We ran MACE-MPA-0 (machine-learned potential) on Ti2SiGe (No. 12) (remark: doubtful) and found that its formation energy is -0.49 eV/atom.